First-principles data

When PTe2O7 (space group Pca21) is calculated with r2SCAN meta-GGA, the average QTAIM atomic volume of P is 2.8 Å3, the average QTAIM atomic volume of Te is 14.8 Å3 and the average QTAIM atomic volume of O is 15.1 Å3.
When Ca2O(SO4) (space group C2/m) is calculated with r2SCAN meta-GGA, the V/N is 14 Å3/atom.